crystal & symmetry & method & energy of formation [eV per atom] \\
\hline
LaO$_2$Zr & P3 & r2SCAN & -2.90 \\
Cu$_4$O$_4$V & Immm & r²SCAN+U & -1.15 \\
Bi$_3$CeIr$_4$O$_{14}$ & R$\bar{3}$m & r2SCAN & -1.40 \\
Ba$_2$NiO$_4$Pd & P2$_1$/m & r2SCAN & -1.94 \\